PBE+D3(BJ) predicts that SnS2 (space group Fd-3m) (remark: doubtful) has a direction-averaged optical dielectric constant of 7.367. Measurements on SnS2 (P-3m1) find an electronic permittivity of 5.7 (along c, infrared reflectivity).
DFT (PBEsol) gives InSc2BN4 (space group Cm) (-0.75% biaxial strain in the (010) plane) (remark: doubtful) a direction-averaged optical dielectric constant of 8.126 and an isotropically averaged refractive index n(λ → ∞) of 2.850.
DFT (PBE) gives orthorhombic Al3AsSb2 (space group Imm2, No. 44) (under biaxial strain of -1% in the (001) plane) (remark: doubtful) a direction-averaged optical dielectric constant of 11.43.
r2SCAN meta-GGA predicts that tetragonal Pb2F2ClBr (space group P4mm, No. 99) (-1.5% [100] uniaxial strain) has a direction-averaged optical dielectric constant of 4.420 and an isotropically averaged refractive index n(λ → ∞) of 2.102.